Ta2NbCN2 [Amm2, #38]; r2SCAN; cell length a: 2.920 Å; lattice parameter b: 9.201 Å; lattice parameter c: 5.211 Å; density: 11.74 g/cc; mean NN distance: 2.099 Å; average distance from Ta to its 6 nearest neighbors: 2.182 Å
InS (indium monosulfide), 2D slab, bilayer, 180° twist, S above a hollow site; PBE+D3(BJ); cell length a: 3.864 Å; mean NN distance: 2.530 Å; z_max − z_min of the atomic positions: 13.19 Å; centre-to-centre interlayer spacing: 8.015 Å
BiSbSe3, 2D slab; r2SCAN+D3(BJ); cell length a: 4.070 Å; mean NN distance: 2.854 Å; z_max − z_min of the atomic positions: 6.943 Å
SnSb2Te4, 2D slab, two monolayers stacked with a 180° twist, tellurium above tellurium; rVV10; cell length a: 4.402 Å; mean NN distance: 3.113 Å; z_max − z_min of the atomic positions: 26.44 Å; centre-to-centre interlayer spacing: 15.14 Å
PdNiSi2 [Pmmn, #59]; PBEsol; cell length a: 3.194 Å; lattice parameter b: 3.283 Å; lattice parameter c: 9.699 Å; density: 7.225 g/cc; mean NN distance: 2.367 Å; average distance from Ni to its 10 nearest neighbors: 2.564 Å
NbNBr, 2D slab, 2L, parallel, top-layer Br over bottom-layer N; PBE+D3(BJ); cell length a: 3.295 Å; mean NN distance: 2.279 Å; z_max − z_min of the atomic positions: 8.613 Å; centre-to-centre interlayer spacing: 5.879 Å
Zn6SSe5 [Cm, #8]; r2SCAN; cell length a: 20.61 Å; lattice parameter b: 3.965 Å; lattice parameter c: 6.518 Å; density: 5.106 g/cc; mean NN distance: 2.413 Å; lattice parameter β (conventional cell): 90.02 °
ordered In0.5Ga0.5S, 2D slab, bilayer, 180° twist, S above a hollow site; PBE+D3(BJ); cell length a: 3.728 Å; mean NN distance: 2.447 Å; z_max − z_min of the atomic positions: 12.83 Å; centre-to-centre interlayer spacing: 7.884 Å
InSbTe3, 2D slab, double layer, interlayer rotation 180°, Te over a subsurface Te site; PBE+D3(BJ); cell length a: 4.257 Å; mean NN distance: 2.979 Å; z_max − z_min of the atomic positions: 17.03 Å; centre-to-centre interlayer spacing: 9.913 Å
AgAlTe2 [P3m1]; PBEsol; cell length a: 4.400 Å; lattice parameter c: 7.236 Å; density: 5.338 g/cc; mean NN distance: 2.625 Å; average distance from Al to its 4 nearest neighbors: 2.708 Å
BiSbSeTe2, sheet; PBE+D3(BJ); cell length a: 4.221 Å; mean NN distance: 2.975 Å; z_max − z_min of the atomic positions: 7.365 Å
ZrSeTe, 2D slab, bilayer, one layer rotated by 180°, Te directly above Zr; PBE+D3(BJ); cell length a: 3.753 Å; mean NN distance: 2.762 Å; z_max − z_min of the atomic positions: 10.22 Å; centre-to-centre interlayer spacing: 6.669 Å
TaS2 (tantalum disulfide), 2D slab, bilayer, 180° twist, S above a hollow site; PBE+D3(BJ); cell length a: 3.305 Å; mean NN distance: 2.468 Å; z_max − z_min of the atomic positions: 9.024 Å; centre-to-centre interlayer spacing: 5.884 Å
BiSbTe3, sheet; PBE+D3(BJ); cell length a: 4.284 Å; mean NN distance: 3.046 Å; z_max − z_min of the atomic positions: 7.490 Å
NiClBr, 2D slab, 2L, parallel, top-layer Cl over bottom-layer Ni; PBE+D3(BJ) (remark: doubtful); cell length a: 3.549 Å; mean NN distance: 2.445 Å; z_max − z_min of the atomic positions: 8.652 Å; centre-to-centre interlayer spacing: 5.923 Å
NbS2 (niobium disulfide), 2D slab, two monolayers stacked with a 180° twist, sulfur above sulfur; PBE+D3(BJ); cell length a: 3.306 Å; mean NN distance: 2.467 Å; z_max − z_min of the atomic positions: 9.529 Å; centre-to-centre interlayer spacing: 6.391 Å
CoI2 (cobalt(II) iodide), 2D slab, bilayer, parallel stacking, I above subsurface I; rev-vdW-DF2; cell length a: 3.837 Å; mean NN distance: 2.649 Å; z_max − z_min of the atomic positions: 9.195 Å; centre-to-centre interlayer spacing: 6.285 Å
FeNiB2 [Amm2, #38]; LDA; cell length a: 3.002 Å; lattice parameter b: 2.807 Å; lattice parameter c: 7.183 Å; density: 7.473 g/cc; mean NN distance: 1.940 Å; average distance from Fe to its 7 nearest neighbors: 2.092 Å
ordered GaTe0.5Se0.5, 2D slab, bilayer, 180° twist, Te above a hollow site; r2SCAN+D3(BJ); cell length a: 3.918 Å; mean NN distance: 2.497 Å; z_max − z_min of the atomic positions: 13.09 Å; centre-to-centre interlayer spacing: 8.249 Å
HfSeTe, 2D slab, parallel bilayer, Te-on-Te stacking; PBE+D3(BJ); cell length a: 3.805 Å; mean NN distance: 2.735 Å; z_max − z_min of the atomic positions: 9.768 Å; centre-to-centre interlayer spacing: 6.395 Å
Mg3In3Si2 [Pm, #6]; PBE; cell length a: 6.732 Å; lattice parameter b: 4.246 Å; lattice parameter c: 6.737 Å; density: 4.297 g/cc; mean NN distance: 2.772 Å; lattice parameter β (conventional cell): 108.2 °
WSeTe, 2D slab, bilayer, 180° twist, Se above a hollow site; rVV10; cell length a: 3.473 Å; mean NN distance: 2.646 Å; z_max − z_min of the atomic positions: 10.49 Å; centre-to-centre interlayer spacing: 6.963 Å
Cd2AsBr, 2D slab, 2L, parallel, top-layer Cd over bottom-layer Br; PBE+D3(BJ); cell length a: 4.464 Å; mean NN distance: 2.643 Å; z_max − z_min of the atomic positions: 10.99 Å; centre-to-centre interlayer spacing: 7.138 Å
CdBr2, sheet, two layers, turned 180°, Br over Br; r2SCAN+D3(BJ); cell length a: 3.982 Å; mean NN distance: 2.785 Å; z_max − z_min of the atomic positions: 10.15 Å; centre-to-centre interlayer spacing: 7.002 Å